Computed values

Q: What does HSE06 give for SrAl2Se2S2 (Cccm)?
A: The theoretical band-gap energy is 4.43 eV.

Task: estimate the HSE06 result for Ce2U2O7 (Fd-3m).
Answer: theoretical band-gap energy 0.64 eV

Q: What does HSE06 give for BC9N2Br2Cl5F2 (P-1)?
A: The theoretical band-gap energy is 2.08 eV.

Task: estimate the HSE06 result for PdPt (I41/amd).
Answer: theoretical band-gap energy 0.00 eV

Task: estimate the r²SCAN result for K2CdHfS4 (P2/m).
Answer: theoretical band-gap energy 1.38 eV

Q: What does HSE06 give for T1-phase NaNbO3 (Cmcm)?
A: The theoretical band-gap energy is 3.14 eV.
As measured, NaNbO3 (Pbcm) has a band gap of 3.26 eV.

Q: What does HSE06 give for Sb2O2Se (I4/mmm)?
A: The theoretical band-gap energy is 0.59 eV.

Q: What does HSE06 give for Mn2InGaO6 (R3)?
A: The theoretical band-gap energy is 1.69 eV.

Q: What does HSE06 give for selenium tetrafluoride (SeF4) (P212121)?
A: The theoretical band-gap energy is 6.11 eV.

Task: estimate the HSE06 result for K3Sc2MoO6 (C2/m).
Answer: theoretical band-gap energy 2.93 eV

Task: estimate the HSE06 result for YRh5SnP2 (P4/mmm).
Answer: theoretical band-gap energy 0.00 eV

Q: What does r2SCAN+rVV10 give for Tl2CaCl4 (Pbca)?
A: The theoretical band-gap energy is 4.32 eV.

Q: What does r2SCAN+rVV10 give for K2CaMgSb2 (P-4m2)?
A: The theoretical band-gap energy is 1.81 eV.

Task: estimate the HSE06 result for HfNiSi (Pnma).
Answer: theoretical band-gap energy 0.00 eV

Q: What does HSE06 give for AgIn2SbTe2 (Cmc21)?
A: The theoretical band-gap energy is 0.47 eV.

Q: What does HSE06 give for TlMgMnCl5 (C2/c)?
A: The theoretical band-gap energy is 5.24 eV.

Task: estimate the HSE06 result for TlAsS2O8 (R-3).
Answer: theoretical band-gap energy 5.25 eV

Q: What does HSE06 give for CaInP (P4/nmm)?
A: The theoretical band-gap energy is 0.00 eV.

Task: estimate the HSE06 result for C7H7KO6S (P-1).
Answer: theoretical band-gap energy 4.36 eV

Q: What does HSE06 give for CsK(ClO4)2 (R-3m)?
A: The theoretical band-gap energy is 7.88 eV.

Task: estimate the r²SCAN result for La3RhGa3Sn2 (P-62m).
Answer: theoretical band-gap energy 0.00 eV

Q: What does r²SCAN give for Na2PdPtO4 (P2/m)?
A: The theoretical band-gap energy is 1.27 eV.

Task: estimate the HSE06 result for Cu3Se2Cl (Cc).
Answer: theoretical band-gap energy 0.00 eV

Task: estimate the r²SCAN result for Pt2CuIn (P4/mmm).
Answer: theoretical band-gap energy 0.00 eV